{"compound": "cubic ZnS (F-43m) doped with Br on 1.56% of the S sites (4.0×10²⁰ cm⁻³)", "system": "periodic dopants in charge state q = 0, undoped lattice parameters from r2SCAN, w/o SOC", "method": "TASK on r²SCAN geometries", "remark": "not checked against measurements", "impurity scattering potential for electrons (rms matrix element times cell volume) at q = 0.51 Å⁻¹ and 0.81 eV from the conduction band edge [eV Å³]": 86}
{"compound": "B-doped InGaZnO4 (R3m, 11.1% of Ga sites substituted, 1.4×10²¹ cm⁻³)", "system": "crystalline, separate Ga and Zn layers, periodic dopants (q = 0, site sym. m), undoped r2SCAN cell, w/o SOC", "method": "HSE06 on r²SCAN geometries", "remark": "not checked against measurements; another form is close in energy, and other methods may prefer it", "impurity scattering potential for electrons (rms matrix element times cell volume) at q = 0.73 Å⁻¹ and 1.51 eV from the conduction band edge [eV Å³]": 52}
{"compound": "Ce_Ti-doped cubic SrTiO3 (Pm-3m) at 6.25% Ti-site occupancy (1.0×10^21 cm^-3)", "system": "periodic dopants in charge state q = 0, undoped lattice parameters from r2SCAN, w/o SOC", "method": "TASK on r²SCAN geometries", "remark": "not checked against measurements; forms that distort the whole host were lower", "impurity scattering potential for electrons (rms matrix element times cell volume) at q = 0.80 Å⁻¹ and 0.09 eV from the conduction band edge [eV Å³]": 120}
{"compound": "tellurium-doped BAs (F-43m) with a dopant concentration of 5.7×10²⁰ atoms/cm³ (1.56% of the arsenic replaced)", "system": "periodic dopants in charge state q = 0, undoped lattice parameters from r2SCAN, w/o SOC", "method": "TASK on r²SCAN geometries", "remark": "not checked against measurements", "impurity scattering potential for electrons (rms matrix element times cell volume) at q = 0.66 Å⁻¹ and 0.01 eV from the conduction band edge [eV Å³]": 35}
{"compound": "Si3Ge:Sn (P-4m2, [Sn] = 1.9×10²⁰ cm⁻³, 0.521% of Si sites)", "system": "ordered alloy, periodic neutral dopants, 2Si+2Ge neighbor site, undoped r2SCAN lattice parameters, site sym. mm2, w/o SOC", "method": "TASK on r²SCAN geometries", "remark": "not checked against measurements; another form is close in energy, and other methods may prefer it", "impurity scattering potential for electrons (rms matrix element times cell volume) at q = 0.40 Å⁻¹ and 0.20 eV from the conduction band edge [eV Å³]": 16}
{"compound": "sulfur-doped AlAs (F-43m) with a dopant concentration of 3.4×10²⁰ atoms/cm³ (1.56% of the arsenic replaced)", "system": "periodic dopants in charge state q = 0, undoped lattice parameters from r2SCAN, w/o SOC", "method": "LAK on r²SCAN geometries", "remark": "not checked against measurements", "impurity scattering potential for electrons (rms matrix element times cell volume) at q = 1.11 Å⁻¹ and 0.00 eV from the conduction band edge [eV Å³]": 59}
{"compound": "wurtzite CdSe (P6₃mc) in which 2.78% of the Cd sites hold Al, a dopant density of 4.9×10²⁰ cm⁻³", "system": "periodically arranged neutral impurities, cell dimensions from r2SCAN+rVV10 for the undoped crystal, no spin-orbit interaction", "method": "TASK on r²SCAN geometries", "remark": "not checked against measurements", "impurity scattering potential for electrons (rms matrix element times cell volume) at q = 0.45 Å⁻¹ and 0.98 eV from the conduction band edge [eV Å³]": 67}
{"compound": "2H-WSe2 (P63/mmc) substitutionally doped with sulfur to 3.2×10²⁰ cm⁻³ (1% of the selenium sites)", "system": "ordered uncharged dopants in a bulk layered crystal, r2SCAN+rVV10-optimized lattice of the undoped material, spin-orbit effects ignored", "method": "LAK on r²SCAN+rVV10 geometries", "remark": "not checked against measurements", "impurity scattering potential for electrons (rms matrix element times cell volume) at q = 0.76 Å⁻¹ and 0.01 eV from the conduction band edge [eV Å³]": 2}